First-principles data

- Pu₇O₁₂ (R3̄, No. 148): r²SCAN density of states at the Fermi level with spin-orbit coupling 1.09 per eV per atom